At the PBEsol on HSE06 geometries level, Mn on Hf's site in HfZrO4 (space group Pc) (polar orthorhombic phase, Hf and Zr in alternate (001) planes, charge -2, spin 5/2, about C1 symmetry, nucleus: Zr with 7 O at 2.06 to 2.26 Å, 3.43 Å from the atom with the most spin) shows an atomic spin population (Voronoi partitioning) of 0.005 electrons.

According to r2SCAN on HSE06 geometries, the complex formed by titanium incorporated on the silicon sublattice and fluorine incorporated on the carbon sublattice (Ti_{Si}–F_{C}) in 4H-carborundum (4H polytype, charge 0, spin 1/2, on the hexagonal site of Si and the quasi-cubic site of C, about Cs symmetry, nucleus: C with 4 Si at 1.85 to 1.89 Å, 3.53 Å from the atom with the most spin, mean of 2 alike) has an atomic spin population (Voronoi partitioning) of 0.018 electrons.

According to DD-PBE0 on HSE06 geometries, iridium incorporated on the silicon sublattice (Ir_{Si}) in zinc blende SiGe (an ordered alloy, charge 0, spin 1/2, about C3v symmetry, nucleus: Ge with 4 Si at 2.40 Å, 5.99 Å from the atom with the most spin, mean of 3 alike) has an atomic spin population (Voronoi partitioning) of 0.022 electrons.

At the r2SCAN on HSE06 geometries level, the complex formed by copper in an interstitial position and hafnium incorporated on the silicon sublattice (Cuᵢ–Hf_{Si}) in α-quartz silicon(IV) oxide (space group P3₂21) (charge +2, spin 1/2, about C1 symmetry, nucleus: Si with 4 O at 1.57 to 1.68 Å, 2.77 Å from the atom with the most spin) shows an atomic spin population (Voronoi partitioning) of -0.001 electrons.

At the HSE06 level, the complex formed by the lanthanum vacancy and hafnium incorporated on the lanthanum sublattice (V_{La}–Hf_{La}) in hexagonal lanthanum sesquioxide (charge -1, spin 1/2, about C1 symmetry, nucleus: La with 7 O at 2.38 to 2.79 Å, 2.57 Å from the atom with the most spin) (remark: this charge is never the stable one; not fully relaxed) shows an atomic spin population (Voronoi partitioning) of -0.003 electrons, an integrated d spin density inside the atomic PAW sphere of -0.002 electrons and a f-projected spin magnetization within the atom's PAW sphere of -0.001 electrons.

At the r2SCAN on HSE06 geometries level, a beryllium-vacancy complex (V_{C}–Be_{C}) in carbon (C) (space group Fd3̄m) (charge +1, spin 1/2, about Cs symmetry, nucleus: C with 4 C at 1.52 to 1.56 Å, 3.99 Å from the atom with the most spin, mean of 4 alike) (remark: may not be the lowest state of this charge) shows an atomic spin population (Voronoi partitioning) of 0.015 electrons.

According to DD-PBE0 on HSE06 geometries, silver in an interstitial position (Agᵢ) in monoclinic hafnium(IV) oxide (charge 0, spin 1/2, about C1 symmetry, nucleus: Ag with 3 O at 2.13 to 2.32 Å and 4 Hf at 2.57 to 2.83 Å, part of the defect and with the most spin) (remark: this charge is never the stable one) has an atomic spin population (Voronoi partitioning) of 0.221 electrons.

At the r2SCAN on HSE06 geometries level, the complex formed by hydrogen in an interstitial position and zinc incorporated on the gallium sublattice (Hᵢ–Zn_{Ga}) in zinc blende gallium monophosphide (charge -1, spin 1/2, about Cs symmetry, nucleus: Ga with 4 P at 2.37 to 2.58 Å, with the most spin) (remark: this charge is never the stable one) shows an atomic spin population (Voronoi partitioning) of 0.255 electrons.

According to HSE06, the complex formed by titanium incorporated on the zirconium sublattice and fluorine incorporated on the oxygen sublattice (Ti_{Zr}–F_{O}) in monoclinic zirconium(IV) oxide (charge -1, spin 1, on the O site with 3 Zr at a mean 2.09 Å, about C1 symmetry, nucleus: Ti with 6 O at 2.14 to 2.29 Å and 1 F at 2.20 Å, part of the defect and with the most spin) has an atomic spin population (Voronoi partitioning) of 1.595 electrons, an atomic s spin population ρs (PAW sphere) of 0.007 electrons, a p contribution to the site's PAW-sphere spin magnetisation of 0.011 electrons and an integrated d spin density inside the atomic PAW sphere of 1.503 electrons.

According to r2SCAN on HSE06 geometries, La on Al's site next to interstitial O in α-Al2O3 (space group R-3c) (charge +1, spin 1/2, about C1 symmetry, nucleus: La with 11 O at 2.12 to 3.04 Å, part of the defect, 2.56 Å from the atom with the most spin) has an atomic spin population (Voronoi partitioning) of -0.003 electrons.

At the r2SCAN on HSE06 geometries level, copper incorporated on the germanium sublattice (Cu_{Ge}) in argutite (germanium(IV) oxide) (charge +1, spin 2, about C2v symmetry, nucleus: Cu with 6 O at 1.90 to 1.98 Å, part of the defect and with the most spin) (remark: not a gapped ground state in this method) shows an atomic spin population (Voronoi partitioning) of 1.070 electrons.

At the HSE06 level, molybdenum incorporated on the tin sublattice (Mo_{Sn}) in rutile tin(IV) oxide (charge 0, spin 1, about C2h symmetry, nucleus: Sn with 6 O at 2.06 to 2.08 Å, 3.2 Å from the atom with the most spin, mean of 2 alike) shows an atomic spin population (Voronoi partitioning) of 0.014 electrons, an atomic s spin population ρs (PAW sphere) of 0.016 electrons, a p contribution to the site's PAW-sphere spin magnetisation of 0.005 electrons, an integrated d spin density inside the atomic PAW sphere of 0.001 electrons and a f-projected spin magnetization within the atom's PAW sphere of 0.001 electrons.

According to r2SCAN on HSE06 geometries, the complex formed by lanthanum incorporated on the hafnium sublattice and lanthanum incorporated on the hafnium sublattice (La_{Hf}–La_{Hf}) in zircon-type hafnium(IV) silicate (charge -1, spin 1/2, about C2h symmetry, nucleus: O with 1 Si at 1.61 Å, 1 Hf at 2.16 Å and 1 La at 2.27 Å, 4.18 Å from the atom with the most spin, mean of 2 alike) has an atomic spin population (Voronoi partitioning) of 0.059 electrons.

At the DD-PBE0 on HSE06 geometries level, Sb on N's site in wurtzite AlN (space group P63mc) (charge -1, spin 1/2, about Cs symmetry, nucleus: Sb with 4 Al at 2.36 to 2.41 Å, part of the defect, 2.41 Å from the atom with the most spin) shows an atomic spin population (Voronoi partitioning) of 0.000 electrons.

According to PBEsol on HSE06 geometries, tantalum incorporated on the titanium sublattice (Ta_{Ti}) in rutile (titanium(IV) oxide) (charge 0, spin 1/2, about C2v symmetry, nucleus: Ta with 6 O at 1.96 to 1.99 Å, part of the defect, 8.86 Å from the atom with the most spin) (remark: the defect's images may have set the spin's place) has an atomic spin population (Voronoi partitioning) of 0.003 electrons.

According to r2SCAN on HSE06 geometries, the complex formed by an oxygen interstitial and zirconium incorporated on the indium sublattice (Oᵢ–Zr_{In}) in c-diindium trioxide (charge 0, spin 1/2, on the In site with 6 O at a mean 2.19 Å, about C1 symmetry, nucleus: In with 6 O at 2.12 to 2.27 Å, 2.59 Å from the atom with the most spin) (remark: this charge is never the stable one) has an atomic spin population (Voronoi partitioning) of 0.002 electrons.

According to DD-PBE0 on HSE06 geometries, Pt on Ge's site in diamond-cubic Ge (space group Fd-3m) (at the measured lattice, charge +1, spin 1/2, about C3v symmetry, nucleus: Ge with 4 Ge at 2.45 Å, 8.05 Å from the atom with the most spin, mean of 3 alike) (remark: sensitive to the k-mesh) has an atomic spin population (Voronoi partitioning) of 0.008 electrons.

According to HSE06, the complex formed by magnesium incorporated on the gallium sublattice and germanium incorporated on the gallium sublattice (Mg_{Ga}–Ge_{Ga}) in beta-gallium sesquioxide (charge +1, spin 1/2, on the Ga site with 4 O at a mean 1.84 Å and the Ga site with 6 O at a mean 2.00 Å, about C1 symmetry, nucleus: Ga with 4 O at 1.82 to 1.91 Å, 3.25 Å from the atom with the most spin) has an atomic spin population (Voronoi partitioning) of -0.004 electrons, an atomic s spin population ρs (PAW sphere) of -0.002 electrons, a p contribution to the site's PAW-sphere spin magnetisation of -0.004 electrons and an integrated d spin density inside the atomic PAW sphere of 0.002 electrons.

At the DD-PBE0 on HSE06 geometries level, the complex formed by antimony at a substitutional site and gold at a substitutional site (Sb_{Si}–Au_{Si}) in diamond cubic elemental silicon (charge -1, spin 1/2, about Cs symmetry, nucleus: Si with 4 Si at 2.32 to 2.36 Å, 3.84 Å from the atom with the most spin, mean of 2 alike) shows an atomic spin population (Voronoi partitioning) of 0.018 electrons.

At the r2SCAN on HSE06 geometries level, technetium incorporated on the titanium sublattice (Tc_{Ti}) in tetragonal strontium titanium trioxide (space group I4/mcm) (charge -1, spin 1, about C2h symmetry, nucleus: Ti with 6 O at 1.87 to 2.00 Å, 3.88 Å from the atom with the most spin, mean of 2 alike) (remark: some of the distortion may be the host's own) shows an atomic spin population (Voronoi partitioning) of -0.037 electrons.